Formula & Symmetry & Case & Functional & Remark & ΔE_sub [eV] \\
\hline
A15 Mo3Sn & - & Ti atom occupying a Sn lattice site (Ti_Sn), 1 in 8 & mBEEF & doubtful: it includes the strain energy of another functional's geometry & -0.40 \\
L12 PtCu3 & - & Be atom occupying a Pt lattice site (Be_Pt), 1 in 8 & DFT-PBEsol & - & 0.39 \\
Ag3Cu2InSn2 & #6 & Au atom occupying an Ag lattice site (Au_Ag) (next to 2 Ag, 4 Cu, 2 In and 3 Sn), 1 in 12 & DFT-PBEsol & - & -0.33 \\
HgZn5S6 & #156 & Bi atom occupying a S lattice site (Bi_S) (site 5 of 6), 1 in 24 & BEEF-vdW & doubtful: it includes the strain energy of another functional's geometry & 3.47 \\